r2SCAN meta-GGA run on Co6 Nb5 Ta2 (R3̄m) finished: D(EF) = 0.92 per eV per atom
r2SCAN+U+rVV10 run on Br6 K2 Rb1 V1 (R3) finished: effective mass of holes in the a–b plane = 13 m_0, c-axis hole effective mass = 16 m_0